Formula  Case  Functional  Remark  Bader net atomic charge of the reacting Ru at the saddle point [e]  Bader net atomic charge of the reacting Hf at the saddle point [e]  Bader net atomic charge of the reacting N at the saddle point [e]
bare Ru(0001)  reaction HfCp(NMe2)3 → Hf(C5H5)(NMe2)2* + NMe2* (HfCp(NMe2)3 = (cyclopentadienyl)tris(dimethylamido)hafnium) at a full inhibitor layer of methanethiol (bound by MeSH → CH3S* + ½ H2; 6.3 per nm²), less one molecule per cell,, 1.57 nm² cell  r²SCAN+rVV10  the inhibitors move aside, over an unknown barrier  0.24  2.31  -1.10